{"compound": "chalcopyrite MgGeP2 (110)", "system": "film thickness 4.1 Å", "method": "DFT-PBE", "IP [eV]": 5.66}
{"compound": "indium gallium aluminum arsenide (InGaAlAs3)", "space_group": "Imm2", "system": "(010)-oriented surface, film thickness 6.2 Å", "method": "DFT-PBEsol", "IP [eV]": 5.01}
{"compound": "GaAlPSb (11-20)", "space_group": "R3m", "system": "film thickness 8.2 Å", "method": "DFT-PBE", "IP [eV]": 4.76}
{"compound": "15R-ZnS (11-20)", "system": "film thickness 7.7 Å", "experimental value": "ZnS (phase not stated): ionisation energy 7.5 eV (photothreshold)", "method": "DFT (LDA)", "IP [eV]": 6.22}
{"compound": "potassium platinum carbide (K2PtC2)", "space_group": "P-3m1", "system": "(11-20)-oriented surface, film thickness 12.7 Å", "method": "DFT-r2SCAN", "IP [eV]": 2.45}
{"compound": "AlPS4 (100)", "space_group": "I-4", "system": "film thickness 8.3 Å", "method": "DFT-PBEsol", "IP [eV]": 6.43}
{"compound": "GaAlN2", "space_group": "P3m1", "system": "(11-20) surface, 4.7 Å film", "method": "HSE06@PBE", "IP [eV]": 6.33}
{"compound": "RbBSe3 (010)", "space_group": "P21/c", "system": "film thickness 12.3 Å", "method": "revPBE+D3(BJ)", "IP [eV]": 3.65}
{"compound": "beta-Y2Si2O7 (110)", "system": "film thickness 5.4 Å", "method": "DFT-PBE", "IP [eV]": 6.11}
{"compound": "wurtzite CdS", "space_group": "P63mc", "system": "(11-20) surface, 4.1 Å film", "experimental value": "CdS (P63mc): ionisation energy 7.21 eV", "method": "DFT-PBEsol", "IP [eV]": 6.16}
{"compound": "Ga4TeSe3", "space_group": "P2/m", "system": "sheet, 2 layers", "method": "HSE06@PBE", "IP [eV]": 5.81}
{"compound": "AgInAsI (11-20)", "space_group": "R3m", "system": "film thickness 6.5 Å", "method": "DFT-PBE", "IP [eV]": 5.25}
{"compound": "ilmenite CdSnO3 (11-20)", "space_group": "R-3", "system": "film thickness 11.0 Å", "method": "DFT-PBEsol", "IP [eV]": 6.89}
{"compound": "aluminum hydride (AlH3)", "space_group": "Pnnm", "system": "(001)-oriented surface, film thickness 8.6 Å", "method": "DFT-PBEsol", "IP [eV]": 5.67}
{"compound": "lead tin titanium oxide (Pb2SnTiO6)", "space_group": "I4/m", "system": "(100)-oriented surface, film thickness 11.4 Å", "method": "DFT-PBE", "IP [eV]": 5.89}
{"compound": "orthorhombic BaCl2 (001)", "space_group": "Pnma", "system": "film thickness 14.0 Å", "method": "PBEsol+D3", "IP [eV]": 6.80}